Ba₃ZnHgP₄ in Cm was studied in PET-OMAD-S (machine-learned potential), where its formation energy equals -0.80 eV/atom.